Within DFT (LDA), RbCuAlN2 (space group P-4m2) (+0.5% biaxial strain in the (001) plane) is found to have a net magnetization of 0.00 μB/atom.
Within DFT-HSE06, cubic perovskite CsMnF3 is found to have a net magnetization of 0.00 μB/atom.
Fe2 O14 P4 Sr1 (space group P-1) was studied in rSCAN (remark: not the ground state), where its net magnetization equals 0.48 μB/atom.
Within WC, RuCo (space group R-3m) (remark: not the ground state; doubtful) is found to have a net magnetization of 0.23 μB/atom.
Hf1 O8 Ti1 V2 (space group C222) (constrained to the HfTiZr2O8 lattice) was studied in DFT-PBEsol, where its net magnetization equals 0.17 μB/atom.
Within DFT-PBEsol, Fe1 Gd2 Mn1 Si2 (space group P-4m2) is found to have a net magnetization of 2.76 μB/atom.
Within DFT-HSE06, Cl4 Mn1 Na2 (space group Pbam) is found to have a net magnetization of 0.71 μB/atom.
Within DFT (LDA), Cd1 Mn1 S2 (space group C2/m) (+1% (001) biaxial strain) is found to have a net magnetization of 0.00 μB/atom.
TmLa (space group P-6m2) was studied in DFT-PBE, where its net magnetization equals 0.56 μB/atom.
Within DFT-PBEsol, Ba1 Cr2 O6 Sr1 (space group Fm-3m) (+2% (001) biaxial strain) is found to have a net magnetization of 0.00 μB/atom.
Co2 Fe3 (space group Fmmm) (+2.25% (001) biaxial strain) was studied in DFT-PBEsol, where its net magnetization equals 2.18 μB/atom.
FeCo2Ni3 (space group C2/m) (at 10 GPa) was studied in DFT (LDA), where its net magnetization equals 1.24 μB/atom.